First-principles data

compound, space group, case, functional, remark, result
calcium vanadium oxide CaV₃O₈, C2/m, "(110) surface plane, t_film = 14.0 Å", r2SCAN+rVV10, -, surface energy 1.18 J/m^2
sodium chromium fluoride Na₂CrF₄, P2₁/c, "(010) surface plane, t_film = 4.7 Å", DFT-r2SCAN, -, surface energy 0.34 J/m^2
lithium rhodium selenide LiRhSe₂, P3̄m1, "neutral Ar at an interstitial site, 36-atom cell, μi = μi(pure element)", DFT-PBEsol, -, ΔEf 4.35 eV
hafnium tungsten carbide HfW₃C₄, C2/m, -, DFT-PBEsol, -, θD from the mean sound velocity 537.2 K
actinium cobalt tin oxide Ac₂CoSnO₆, C2/m, "neutral antisite Co on the Ac sublattice, 30-atom cell, μi = μi(pure element)", DFT-PBEsol, not the ground state, ΔEf 7.70 eV
strontium oxide SrO₂, Cmcm, "Sr-site Lu, substituted fraction x = 1/12", DFT-r2SCAN, -, unit cell dimension c 4.838 Å; average nearest-neighbor distance at the 8-coordinate dopant site 2.352 Å; per-atom volume change ΔV/V0 -2.130 %
wolframite-type GaTaO₄, -, "Ta-site Ni, substituted fraction x = 1/4", r2SCAN-L, doubtful: it includes the strain energy of another functional's geometry, substitution energy 9.86 eV
BaSr2Ga2Si2, Immm, "(100) surface, 10.4 Å film", HSE12s, doubtful: it includes the strain energy of another functional's geometry, surface energy 0.89 J/m^2
hafnium niobium carbide Hf₄NbC₄, I4/m, "neutral C vacancy, supercell of 36 atoms", TASK, -, electronic DOS in a window of about ±0.4 eV centered on the Fermi energy 0.364 states/eV per atom
MgCu₂P₂O₈, C2, -, DFT-HSE06, doubtful, calculated largest spacing between adjacent energy levels near the Fermi level 3.599 eV
calcium copper oxide CaCu₂O₃, Pmmn, "O-site N (4-fold site), substituted fraction x = 1/24", r2SCAN+D3(BJ), -, substitution energy 4.06 eV
Pt-Pd-Cu compound Pt₈PdCu₂, C2/m, "(100) surface plane, t_film = 13.4 Å", vdW-DF-cx, doubtful: it includes the strain energy of another functional's geometry, surface energy 2.49 J/m^2
Mg₂Zn₅FeSe₄Te₄, Cm, near configuration, DFT-r2SCAN, doubtful, calculated largest spacing between adjacent energy levels near the Fermi level 0.511 eV; calculated occupied-unoccupied gap 0.511 eV
Ni3Sn-type Ti₃In, -, "(101̄0) surface plane, t_film = 15.2 Å", DFT-r2SCAN, -, electronic DOS in a window of about ±0.2 eV centered on the Fermi energy 1.170 states/eV per atom
Cr-Rh-Sn compound CrRh₂Sn, I4/mmm, "neutral Cr vacancy, supercell of 32 atoms", PBEsol+DMFT, -, largest local d moment surviving at long times in the paramagnet 3.472 μB; largest instantaneous d-electron local moment 3.716 μB
Lu₁₂AsPS₈, Amm2, -, DFT-PBEsol, -, atomic volume 19.7 Å³/atom